Computed values

Within r2SCAN+rVV10, a free-standing (011) film of 8 cation layers cut from polar orthorhombic (Pca21) HfO2 (polar axis c, with 4 H2O taken up on each face and 1 × (H⁺ taken off on the positive face and H⁺ added on the negative face) per 37 Å² cell) (remark: not checked against measurements) is found to have a spacing between cation layers 1 and 2 (counted from the polarization's positive face) of 1.655 Å, a spacing between cation layers 2 and 3 (counted from the polarization's positive face) of 1.836 Å, a spacing between cation layers 3 and 4 (counted from the polarization's positive face) of 1.757 Å, a spacing between cation layers 4 and 5 (counted from the polarization's positive face) of 1.785 Å, a spacing between cation layers 5 and 6 (counted from the polarization's positive face) of 1.774 Å and a spacing between cation layers 6 and 7 (counted from the polarization's positive face) of 1.789 Å.
a vacuum-separated ZrO2 (011) slab containing 8 cation planes and constructed from the non-centrosymmetric orthorhombic structure (space group Pca2_1) (polarization axis c, +3% applied biaxial strain, adsorbate-free, faces identified by their as-cleaved polarity) was studied in r2SCAN+rVV10 (remark: not checked against measurements; the film left that phase as it relaxed, and what it became depends on the search), where its spacing between cation layers 1 and 2 (counted from the polarization's positive face) equals 1.029 Å, its spacing between cation layers 2 and 3 (counted from the polarization's positive face) equals 2.539 Å, its spacing between cation layers 3 and 4 (counted from the polarization's positive face) equals 1.166 Å, its spacing between cation layers 4 and 5 (counted from the polarization's positive face) equals 2.456 Å, its spacing between cation layers 5 and 6 (counted from the polarization's positive face) equals 1.166 Å and its spacing between cation layers 6 and 7 (counted from the polarization's positive face) equals 2.538 Å.